At the r2SCAN level, monoclinic intermetallic Y2MgCu2 (space group C2/c) shows a position of the reflectivity dip of 390 nm and a reflectance at the dip minimum of 37 %.
According to r2SCAN, cubic silver palladium telluride AgPdTe (space group F-43m) has a position of the reflectivity dip of 620 nm and a reflectance at the dip minimum of 13 %.